First-principles data

hydroxylated hexagonal La2O3(0001), with 10.0 OH per nm², surface O atom (bonded to H and 2 La, and to Si of the adsorbate; donating an H bond to O; 0.2 Å above the adsorbate-free surface's top heavy atom) beside the adsorbed product of the step O-H* + Si2Cl6 → O-Si(SiCl3)Cl2* + HCl (SiCl3 = trichlorosilyl), coverage 0.83 per nm² by PBEsol ΔSCF on r²SCAN+rVV10 geometries (remark: its lab check passed, but had no case like this; one of several forms of this termination; the surface is metastable, as it has a lower form; the product may have lower forms; a little less sure, as it converged slowly) -> O 1s BE (vs. E_vac of the adsorbate-free surface, one-point calibration to experiment) 535.31 eV
TiN(111) with NH adsorbed at 100% of the lattice positions that the next N atoms would occupy, Si atom (in SiH3; bonded to 3 H, and to N of the surface) of the adsorbed product of the step N-H* + SiH3(NiPr2) → N-SiH3* + HNiPr2, coverage 1.08 per nm² by r²SCAN ΔSCF on r²SCAN+rVV10 geometries (remark: not checked against measurements; an idealized termination; the product may have lower forms; the hole is probably overscreened in this small cell) -> ΔBE(Si 2p3/2) vs. Si bonded to 3 H and N in SiH3(NiPr2)(g) (adsorbate-free surface work function added) -2.91 eV, final-state (screening) part of the Si 2p3/2 shift (relative to Si bonded to 3 H and N in gaseous SiH3(NiPr2), after adding the adsorbate-free surface's work function) -2.08 eV
surface-fluorinated monoclinic HfO2(-111) (F coverage: 18.3 atoms/nm²), ligand transfer F* + SnCl4 → Cl* + SnFCl3, which hands Cl to a top Hf atom (originally bonded to 5 F and 3 O), 1.31 nm² cell by ωB97M-V//r²SCAN+rVV10 (remark: not checked against measurements; the starting site has a lower form; the surface is metastable, as it has a lower form) -> energy of the most stable bound state found, relative to the separated reactants -0.79 eV, ΔEr from the lowest-energy bound state found to the separated products 1.53 eV
a single Ni adatom at an A step (with a square microfacet) of Ti(0001) by transition-state theory on PBEsol (remark: the same calculation in r2SCAN+rVV10 missed its lab check on barriers) -> jump rate per path parallel to the step at its foot, 25 °C 1.6e+06 s⁻¹, jump rate per path parallel to the step at its foot, 100 °C 3.1e+07 s⁻¹, jump rate per path parallel to the step at its foot, 250 °C 8.8e+08 s⁻¹, jump rate per path parallel to the step at its foot, 400 °C 5.6e+09 s⁻¹
amorphous In-Ga-Zn oxide (In:Ga:Zn = 1:1:4), Zn atom (bonded to 4 O; to 5 O without the defect; 2.70 Å from the defect) at interstitial H (charge -1; as a hydroxyl; nearest metals Zn at 2.3 Å, Zn at 2.7 Å, Zn at 2.7 Å, Ga at 2.8 Å and In at 2.8 Å) by r2SCAN (remark: such values missed their lab check; a learned potential made the glass; metals trap two of the electrons, and in HSE06 such forms are almost never as stable as charge +1; includes a lasting rearrangement of the glass) -> nuclear quadrupole coupling constant C_Q of ⁶⁷Zn 24.4 MHz, EFG tensor asymmetry 0.25
the reaction Al(C2H5)(Cp)* → Al(Cp)* + C2H5* on Al-terminated D023-ZrAl3(110) by r²SCAN+rVV10//rev-vdW-DF2 (remark: the same calculation in rev-vdW-DF2 missed its lab check; no saddle, as the path falls straight to the products; the top lies below the separated reactants or products) -> maximum energy along the proposed reaction path, relative to the adsorbed reactant -0.01 eV
one tantalum atom on free-standing monolayer 1H-MoTe2 with oxygen in place of one tellurium of the upper face by HSE06+rVV10 on r²SCAN+rVV10 geometries (remark: not checked against measurements; the top is a crossing of two electronic states; the path crosses beside the opening) -> through-plane migration barrier across the sheet from the deepest site 5.38 eV
amorphous InGaO_x (In/Ga = 1/2), O atom (bonded to 2 In and 1 Ga; 1.96 Å from the defect) at interstitial H (charge -1; as a hydroxyl; nearest metals Ga at 2.5 Å, Ga at 2.6 Å, In at 2.8 Å, In at 3.0 Å and In at 3.1 Å) by r2SCAN (remark: such values missed their lab check; a learned potential made the glass; metals trap two of the electrons, and in HSE06 such forms are almost never as stable as charge +1; includes a lasting rearrangement of the glass) -> nuclear quadrupole coupling constant C_Q of ¹⁷O 5.41 MHz, EFG tensor asymmetry 0.44
amorphous mixed oxide of indium, gallium and zinc in the atomic proportions 2:1:1, O atom (neighbours In at 2.10 Å (which has 6 O), Zn at 2.11 Å (4 O), In at 2.13 Å (6 O), In at 2.15 Å (5 O)), defect-free, quenched sample 7, 1 eV broadening, energy scale calibrated to ZnO's measured peak by r²SCAN with a full core hole (remark: not checked against measurements; a learned potential made the glass) -> O K-edge XANES peak height (absolute cross section, peak 1 of 2) 0.87 Mb, σ_abs at O K-edge peak 2 of 2 0.91 Mb
bilayer of SnSSe (Se-Sn-S from the bottom) on GaSe midway between AbbA BaC and AbbA CbA stacking, sites lettered from the bottom, anions in capitals, strained to a common lattice by rev-vdW-DF2 (remark: not checked against measurements) -> out-of-plane potential difference (top minus bottom, in vacuum) -414.9 mV
reaction Ru(CO)2* → Ru(CO)* + CO* on Ru/Si-terminated CsCl-type RuSi(110) precovered with 8.2 SiCl per nm², 0.97 nm² cell by optB88-vdW//rev-vdW-DF2 (remark: the same calculation in rev-vdW-DF2 missed its lab check on clean surfaces' barriers; the layer rearranges into a higher form than its reference, and a lower one may exist; the layer rearranges into a lower form than its reference; the layer has a lower arrangement that the search missed; the barrier may be too high, as the path starts above the reactants' lowest state; the surface itself rearranges; the search may have missed a lower arrangement of the layer; the layer is metastable; no saddle was found on the path) -> E_max(proposed path) − E(separately adsorbed products) 3.15 eV
CH2* on Ir(111) at an acac precoverage of 3.1 nm⁻², 1.61 nm² cell, acac: acetylacetonate by RPBE//rev-vdW-DF2 (remark: the same calculation in rev-vdW-DF2 missed its lab check on clean surfaces; the layer rearranges into a lower form than its reference; an adsorbed state may be short-lived; the layer has a lower arrangement that the search missed; the search may have missed a lower arrangement of the layer; the clean surface's cell may differ in width) -> change in E_ads with respect to the pristine surface (positive = less strongly bound) 0.62 eV